Simulation summary

When cobalt cyanamide in P63/mmc is calculated with SCAN, the electronic density of states near the Fermi level (within about 0.2 eV) is 0.326 states/eV per atom.